Bi1 Pd2 Sn3 (No. 160) was studied in r2SCAN, where its bulk modulus equals 84 GPa.